methylated amorphous SiO$_{2}$ with 2.8 × 10¹⁴ Si-CH$_{3}$/cm² and 1.4 × 10¹⁴ OH/cm² (SiOCH model), N2H4 adsorbed on a full inhibitor layer of acetic acid (bound by AcOH + OH* → C2H3O2* + H2O; 0.7 per nm²), lateral cell area: 1.45 nm²; transition-state theory on rev-vdW-DF2//r2SCAN+rVV10 (remark: r2SCAN+rVV10 missed its lab check on layers' densities and losses; one patch of a glass that a learned potential made; the slab may have a lower form); log10 k$_{des}$ (k$_{des}$ in s⁻¹) for desorption of the intact molecule at 150 °C: 12.4
clean Co(0001), reaction RuCp2 → C10H9Ru* + H* (by C-H scission; RuCp2 = bis(cyclopentadienyl)ruthenium), cell footprint 0.84 nm², gas pressure set to 10 Pa; transition-state theory on optB88-vdW//r2SCAN+rVV10 (remark: r2SCAN+rVV10 missed its lab check on sticking probabilities; a higher saddle may lie on the way; assumes that the H is carried off; crowded by its periodic images; the adsorbed molecule has a nearly broken bond; with estimated vibrations); log10(net TOF / s⁻¹) at 150 °C, without competing reactions: 3.6; log10(net TOF / s⁻¹) at 250 °C, without competing reactions: 4.1; log10(net TOF / s⁻¹) at 350 °C, without competing reactions: 4.0; log10(net TOF / s⁻¹) at 450 °C, without competing reactions: 3.7
disordered RuO$_{2}$ on Ru(0001) with an OH density of 3.8 nm⁻² (ruthenium native-oxide model), tricarbonyl(trimethylenemethane)ruthenium adsorbed on a full inhibitor layer of acetylacetone (enol) (bound by Hacac + OH* → C5H7O2* + H2O; 2.5 per nm²), less one molecule per cell,, cell footprint 1.57 nm², gas pressure set to 10 Pa; transition-state theory on optB88-vdW//r2SCAN+rVV10 (remark: not checked against measurements; its electronic state is in doubt; one patch of a glass that a learned potential made; with estimated vibrations); common logarithm of the fraction of sites occupied by the intact molecule at equilibrium at 250 °C, disregarding reactions: -4.3
O-precovered Mo(110) (θ = 0.5 ML, threefold hollows, 2×1 structure), MoO2Cl2 adsorbed on a full inhibitor layer of aniline (bound by aniline → C6H6N* + ½ H2; 3.9 per nm²), lateral cell area: 1.82 nm²; transition-state theory on optB88-vdW//r2SCAN+rVV10 (remark: not checked against measurements; with estimated vibrations); log10 k$_{des}$ (k$_{des}$ in s⁻¹) for desorption of the intact molecule at 250 °C: 11.8; log10 k$_{des}$ (k$_{des}$ in s⁻¹) for desorption of the intact molecule at 400 °C: 12.8
bare β-Mo2N(001), reaction HfCl4 → HfCl3* + Cl*, 1.44 nm² cell, gas at 10 Pa; transition-state theory on optB88-vdW//r2SCAN+rVV10 (remark: r2SCAN+rVV10 missed its lab check on sticking probabilities; its electronic state is in doubt; r2SCAN+rVV10's magnetism here may be an artefact; the product is barely a minimum; the slab has a lower form); log10 of the reverse rate constant in s⁻¹ at 250 °C: 12.7
bare W(110), reaction [C4H9S]* + SiH3(NSi2H6) → NSi2H6* + [C4H9S]SiH3 at a full inhibitor layer of butanethiol (bound by BuSH → C4H9S* + ½ H2; 6.1 per nm²), less one molecule per cell,, 1.48 nm² cell; optB88-vdW//r2SCAN+rVV10 (remark: not checked against measurements; other bonds change too; the reference layer relaxed to a lower form); ΔE, separated reactants → adsorbed products: -0.35 eV; net reaction energy with reactants and products at infinite separation: -0.71 eV
clean (001) surface of C54-TiSi$_{2}$, reaction C3H9Si* → CH3* + C2H6Si* at a full inhibitor layer of (dimethylamino)trimethylsilane (bound by SiMe3(NMe2) → SiC3H9* + C2H6N*; 1.3 per nm²), lateral cell area: 1.57 nm²; transition-state theory on rev-vdW-DF2//r2SCAN+rVV10 (remark: r2SCAN+rVV10 missed its lab check on layers' densities and losses; the slab has a lower form; with estimated vibrations); k$_{B}$ T² d ln k$_{fwd}$/dT at 250 °C: 0.95 eV; common logarithm of the forward-reaction rate coefficient in s⁻¹ at 250 °C: 4.4; log10 of the forward turnover frequency in s⁻¹ at 250 °C, neglecting the reverse reaction: 4.4
clean Ru(0001), reaction HfCl4 → HfCl3* + Cl* at a full inhibitor layer of octylphosphonic acid (bound by OctPO3H2 → PC8H18O3* + ½ H2; 5.7 per nm²), cell footprint 1.57 nm², gas pressure set to 10 Pa; transition-state theory on rev-vdW-DF2//r2SCAN+rVV10 (remark: not checked against measurements; from a constrained structure, not a true saddle; includes a rearrangement of the surface; with estimated vibrations); E$_{a}$(from adsorbed state, 250 °C) in the Arrhenius rate law: 3.67 eV; log k (base 10, k in s⁻¹) for the surface reaction from the adsorbed state at 250 °C: -23.4; decadic logarithm of the reaction probability per incident molecule at 250 °C: -37.8
clean Cu(110), reaction [C4H9S]* + MoCl5 → Cl* + [C4H9S]MoCl4 at a full inhibitor layer of butanethiol (bound by BuSH → C4H9S* + ½ H2; 5.6 per nm²), less one molecule per cell,, cell footprint 1.08 nm², gas pressure set to 10 Pa; transition-state theory on r2SCAN+rVV10 (remark: not checked against measurements; from a constrained structure, not a true saddle; the adsorbed precursor is ionized, so this holds only at about one per cell; the top may be a constrained point on the way into the layer; with estimated vibrations); log₁₀ of the Arrhenius prefactor for the surface reaction starting from the adsorbed state, in s⁻¹, at 400 °C: 12.2; log k (base 10, k in s⁻¹) for the surface reaction from the adsorbed state at 400 °C: 9.5
bare TiN(100) surface, reaction [C4H7O2]* + Ru(tmm)(CO)3 → [C4H7O2]Ru(tmm)(CO)2* + CO (Ru(tmm)(CO)3 = tricarbonyl(trimethylenemethane)ruthenium) at a full inhibitor layer of butanoic acid (bound by nPrCOOH → C4H7O2* + ½ H2; 5.6 per nm²), lateral cell area: 1.78 nm²; rev-vdW-DF2//r2SCAN+rVV10 (remark: not checked against measurements; from a constrained structure, not a true saddle); E$_{TS}$ relative to the separated reactants: 7.32 eV
hydroxylated (0001) surface of wurtzite ZnO with 5.6 bridging OH groups per nm², reaction [C4H9S]* + HfCl4 → Cl* + [C4H9S]HfCl3* at a full inhibitor layer of butanethiol (bound by BuSH + OH* → C4H9S* + H2O; 5.5 per nm²), lateral cell area: 1.44 nm²; rev-vdW-DF2//r2SCAN+rVV10 (remark: not checked against measurements; in the adsorbed product the ligand only bridges to the surface; other bonds change too; the polar slab has an unscreened field); ΔE, separated reactants → adsorbed products: 1.01 eV
bare TiC(100), tricarbonyl(trimethylenemethane)ruthenium adsorbed on a full inhibitor layer of butanethiol (bound by BuSH → C4H9S* + H*; 2.5 per nm²), less one molecule per cell,, 1.21 nm² cell; transition-state theory on rev-vdW-DF2//r2SCAN+rVV10 (remark: not checked against measurements; with estimated vibrations); activation energy of non-dissociative desorption at 250 °C (Arrhenius): 1.33 eV; log10 k$_{des}$ (k$_{des}$ in s⁻¹) for desorption of the intact molecule at 150 °C: 4.0; log10 k$_{des}$ (k$_{des}$ in s⁻¹) for desorption of the intact molecule at 250 °C: 7.1; log10 k$_{des}$ (k$_{des}$ in s⁻¹) for desorption of the intact molecule at 350 °C: 9.1
OH-terminated amorphous HfO$_{2}$ (6.7 OH nm⁻²), reaction O-H* + HfCp(OMe)3 → O-Hf(C5H5)(OMe)2* + MeOH (HfCp(OMe)3 = (cyclopentadienyl)trimethoxohafnium) at a full inhibitor layer of butanethiol (bound by BuSH + OH* → C4H9S* + H2O; 3.3 per nm²), lateral cell area: 1.19 nm²; r2SCAN+rVV10 (remark: a surface atom is drawn up, over an unknown barrier; an unconfirmed saddle; one patch of a glass that a learned potential made); Bader charge of the reacting H atom at the transition state: 0.62 e; Bader charge of the reacting Hf atom at the transition state: 2.55 e
clean Cu(111) surface versus an a-SiO$_{2}$ surface with 4.1 OH groups per nm², initial uptake of bis(1-dimethylamino-2-propoxo)copper with no inhibitor, precursor pressure of 10 Pa; transition-state theory on rev-vdW-DF2//r2SCAN+rVV10 (no better than guessing on published processes) (remark: this method missed its lab check on sticking probabilities; first steps on ideal surfaces, not a film's selectivity; one patch of a glass that a learned potential made; the slab has a lower form; this approach missed its lab check on selectivity; uptake on Cu(111) may be too high); decadic logarithm of the uptake rate ratio r(Cu(111))/r(SiO$_{2}$) at 150 °C: 0.0; decadic logarithm of the uptake rate ratio r(Cu(111))/r(SiO$_{2}$) at 250 °C: 0.0; decadic logarithm of the uptake rate ratio r(Cu(111))/r(SiO$_{2}$) at 350 °C: 0.0
clean Pt(111), tricarbonyl(trimethylenemethane)ruthenium adsorbed on a full inhibitor layer of acetic acid (bound by AcOH → C2H3O2* + ½ H2; 7.2 per nm²), less one molecule per cell,, lateral cell area: 1.67 nm²; r2SCAN+rVV10 (remark: not checked against measurements); molecular adsorption energy, E(surface + molecule) − E(surface) − E(molecule): -0.57 eV
Si$_{0.5}$Ge$_{0.5}$(100)-2×1 surface with one hydrogen atom bonded to each end of every dimer, reaction Si-H* + MoCl5 → Si-Cl* + MoHCl4, lateral cell area: 1.22 nm²; rev-vdW-DF2//r2SCAN+rVV10 (remark: r2SCAN+rVV10 missed its lab check on barriers; one random arrangement of the alloy; the saddle may be that of another motion); activation energy E$_{a}$ referenced to the adsorbed state: 0.59 eV; E$_{TS}$ relative to the separated reactants: -0.21 eV
rutile SnO$_{2}$(110) bearing 4.7 on-top (terminal) OH and 4.7 bridging OH per square nanometre, tetrakis(dimethylamido)hafnium adsorbed on a full inhibitor layer of (dimethylamino)trimethylsilane (bound by SiMe3(NMe2) + H* → SiC3H9* + C2H7N; 2.3 per nm²), lateral cell area: 1.29 nm²; r2SCAN+rVV10 (remark: not checked against measurements; sensitive to the slab's thickness); molecular adsorption energy, E(surface + molecule) − E(surface) − E(molecule): -0.59 eV
non-crystalline Si$_{3}$N$_{4}$ with 4.3 surface NH$_{2}$ and 4.3 surface NH per square nanometer, reaction N-H* + Ir(MeCp)(chd) → N-Ir(chd)* + MeCpH (Ir(MeCp)(chd) = (1,3-cyclohexadiene)(methylcyclopentadienyl)iridium), lateral cell area: 1.16 nm²; rev-vdW-DF2//r2SCAN+rVV10 (remark: not checked against measurements; includes a surface proton's move; its edge-sharing tetrahedra may be unusually reactive; one patch of a glass that a learned potential made; the slab has a lower form); ΔE, separated reactants → adsorbed products: 0.26 eV; net reaction energy with reactants and products at infinite separation: 0.74 eV; energy of desorption of the volatile product: 0.48 eV
amorphous Al2O3 with 7.2 OH per nm², reaction O-H* + MoCl5 → O-MoCl4* + HCl at a full inhibitor layer of benzoic acid (bound by PhCOOH + OH* → C7H5O2* + H2O; 4.5 per nm²), less one molecule per cell,, 1.11 nm² cell, gas at 10 Pa; transition-state theory on optB88-vdW//r2SCAN+rVV10 (remark: not checked against measurements; an unconfirmed saddle; one patch of a glass that a learned potential made; other bonds change too; the slab has a lower form; with estimated vibrations); E$_{a}$(from adsorbed state, 400 °C) in the Arrhenius rate law: 0.60 eV; log k (base 10, k in s⁻¹) for the surface reaction from the adsorbed state at 400 °C: 6.8; log10 of the reverse rate constant in s⁻¹ at 400 °C: 7.3; decadic logarithm of the reaction probability per incident molecule at 400 °C: -3.6
OH-terminated amorphous TiO$_{2}$ (4.1 OH nm⁻²), Mo(C6H6)2 adsorbed, lateral cell area: 1.46 nm²; r2SCAN+rVV10 (remark: an electron probably moves on adsorption; one patch of a glass that a learned potential made; the adsorbed molecule is an ion); adsorption-induced change in cell dipole moment, positive with the positive end outward: 0.89 e Å; ZPE correction to the adsorption energy: 0.06 eV; harmonic adsorption entropy at 250 °C and 1 bar: -164 J/(mol K)
bare cubic TaN(100), distorted, reaction hexyne → C6H9* + H* (by C-H scission, with the H going to the surface's N; hexyne = 3-hexyne), 1.54 nm² cell, gas at 10 Pa; transition-state theory on optB88-vdW//r2SCAN+rVV10 (remark: r2SCAN+rVV10 missed its lab check on sticking probabilities; a structure isn't fully relaxed; its electronic state is in doubt; other bonds change too; the ideal slab's distortion is peculiar to this cell; the product can fall back, so it assumes a further step that takes 1 s; with estimated vibrations); log10(net TOF / s⁻¹) at 150 °C, without competing reactions: -4.9; log10(net TOF / s⁻¹) at 250 °C, without competing reactions: -2.9; log10(net TOF / s⁻¹) at 350 °C, without competing reactions: -2.7; log10(net TOF / s⁻¹) at 450 °C, without competing reactions: -2.5